{"compound": "orthorhombic Pt3In", "space_group": "Cmmm", "method": "r2SCAN", "formation energy [eV per atom]": -0.3}
{"compound": "rhombohedral Ba2CuO2F", "space_group": "R-3m", "method": "PBEsol", "elastic constant C33 [GPa]": 50.44, "elastic constant C44 [GPa]": 13.29, "Poisson's ratio (Hill average)": 0.377, "longitudinal speed of sound in a polycrystal [km/s]": 3.641, "transverse speed of sound in a polycrystal [km/s]": 1.620, "elastic Debye temperature [K]": 197.1}
{"compound": "orthorhombic In3AlP2As2", "space_group": "Amm2", "method": "PET-OMAD-S (machine-learned potential)", "remark": "without LO-TO splitting", "highest zone-center phonon frequency [cm⁻¹]": 363}
{"compound": "tetragonal RuIn3", "space_group": "P4_2/mnm", "method": "PET-OMat-S (machine-learned potential)", "formation energy [eV per atom]": -0.1}
{"compound": "trigonal Ti3SeO5", "space_group": "P31m", "method": "SevenNet-0+D3(BJ) (machine-learned potential)", "formation energy [eV per atom]": -2.6}
{"compound": "tetragonal MnNi5P", "space_group": "P4/mmm", "method": "PBEsol+DMFT", "largest lasting moment of a d shell in the paramagnet [μB]": 3.584, "largest instantaneous moment of a d shell [μB]": 3.735}
{"compound": "trigonal MgZnS2", "space_group": "P3m1", "system": "under uniaxial strain of +2% in the [1-100] direction", "method": "PET-MAD-S 1.6 (machine-learned potential)", "volume [Å³ per atom]": 21}
{"compound": "tetragonal Pb4SSe2Te", "space_group": "P4/mmm", "system": "-0.5% isotropic strain within the (001) plane", "method": "r2SCAN", "lattice constant a [Å]": 4.388, "lattice constant c [Å]": 12.45, "density [g/cm³]": 7.941, "mean distance to the nearest neighbour [Å]": 3.033, "shortest distance from Te to its first shell of neighbours [Å]": 3.103, "longest distance from Te to its first shell of neighbours [Å]": 3.270}